crystal & space group & case & method & remark & magnetic moment [μB per atom] \\
\hline
FeRhCoGa(110) & F-43m & 4.1 Å film & HSE06 hybrid DFT & - & 1.32 \\
NiFe & - & slab model of the (110) surface, about 10 Å thick ({110} on the underlying cubic axes), with Mn for the outermost Fe & vdW-DF-cx & - & 1.77 \\
Ni3Sn-type UPt3 & - & - & mBEEF & - & 0.41 \\
LaMn2B2 & Fmmm & - & BLYP & - & 0.59 \\
VAu3 & Pm-3m & - & GGA-PBEsol & - & 0.85 \\
ErS & Fm-3m & - & SCAN+rVV10 & not the ground state & 1.22 \\
Cu2Ge3O8(100) & C2/m & 14.4 Å film & r2SCAN+D3(BJ) & not the ground state & 0.15 \\
CoNi2Cu(11-20) & R-3m & 7.4 Å film & GGA-PBEsol & - & 0.75 \\
scheelite GdVO4(001) & - & 8.5 Å film & HSE12s & - & 1.17 \\
FeIrGa(10-10) & P-62m & 10.3 Å film & GGA-PBEsol & - & 1.00 \\
BaV2F6(11-20) & P-31m & 11.0 Å film & HISS & not the ground state & 0.67 \\
MnPd4Cu4(110) & I4/mmm & 11.1 Å film & DFT-LDA & - & 0.47 \\
Ti4In & - & slab model of the (010) surface, about 8 Å thick ({001} on the underlying tetragonal axes), with Tl for the outermost In & r2SCAN meta-GGA & - & 0.54 \\
CrCdO6I(11-20) & P312 & 10.2 Å film & r2SCAN meta-GGA & not the ground state & 0.22 \\
Sc2CrF8(110) & C2/m & 10.2 Å film & N12 & - & 0.36 \\
Ti3RhCo4Ir4 & P2/m & - & r2SCAN meta-GGA & doubtful: two programs disagree under PBEsol & 0.58 \\